DFT results

Calculations on pristine monoclinic ZrO$_2$($\bar{1}$11) (1.33 nm² cell) with r²SCAN+rVV10 yield an E$_{HOMO}$ of the slab (vs. vacuum level) of -6.85 eV and a conduction band edge position of the slab vs. vacuum of -2.73 eV. Calculations on inward diffusion of N at the Ru(0001) surface (1.7 N atoms/nm², from its most stable site up to 2.15 Å deep to that 2.15 to 4.3 Å deep) with rev-vdW-DF2 + harmonic transition-state theory yield a log₁₀(k/s⁻¹) at 200 °C of -13.2, a log₁₀(k/s⁻¹) at 300 °C of -8.7 and a log₁₀(k/s⁻¹) at 400 °C of -5.4.